formula  space group  case  theory  cleavage energy Ecl [J/m²]
boron nitride  #187  two-dimensional structure, 1-layer slab  r2SCAN+rVV10  0.35